Simulation summary

* LaPd4Bi4 (I4/m): r2SCAN+rVV10 electrons per atom (filled shells, Bi 6s) 1.8, band centre from the Fermi level (filled shells, Bi 6s) -11.04 eV, electrons per atom (filled shells, Bi 6p) 3.2, band centre from the Fermi level (filled shells, Bi 6p) -3.01 eV
* RbAgPb2Br6 (R3): r2SCAN+rVV10 mean Bader charge (Rb) 0.85 e, mean Bader charge (Ag) 0.55 e, mean Bader charge (Pb) 1.20 e, mean Bader charge (Br) -0.63 e
* RbGeVBr6 (P312): DFT-HSE06 calculated least direct gap 1.67 eV
* ZrNi6Ga (P4/mmm): DFT-r2SCAN electrons per atom (filled shells, Zr 4d) 3.3, band centre from the Fermi level (filled shells, Zr 4d) -3.08 eV, electrons per atom (filled shells, Ni 3d) 8.9, band centre from the Fermi level (filled shells, Ni 3d) -1.91 eV, electrons per atom (filled shells, Ga 4s) 1.3, band centre from the Fermi level (filled shells, Ga 4s) -7.53 eV
* Hf2TiPd4Sb4 (Pm): DFT-r2SCAN states at the Fermi level 0.17 per eV per atom
* CaPd2Al (P63/mmc): DFT-r2SCAN formation energy -0.8 eV/atom
* LaPt2Cu (R-3m): DFT-r2SCAN mean Bader charge (La) 1.57 e, mean Bader charge (Pt) -0.84 e, mean Bader charge (Cu) 0.11 e
* Ag2InGaO4 (P-3m1): r2SCAN shifted to the HSE06 gap refractive index at 589 nm (across c) 2.32, refractive index at 589 nm (along c) 2.21